| Formula | Space group | Case | Functional | Vibrational energy ħω of I in the fixed host (lowest of three modes) [meV] | Vibrational energy ħω of I in the fixed host (middle of three modes) [meV] | Vibrational energy ħω of I in the fixed host (highest of three modes) [meV] |
|---|---|---|---|---|---|---|
| cubic Ni$_{3}$Si | Pm$\bar{3}$m, cubic | iodine interstitial, most stable site, I takes a site of Si and pushes that atom out, I next to 12 Ni, host Ni/Si displaced off the lattice sites | r2SCAN meta-GGA | 18 | 20 | 22 |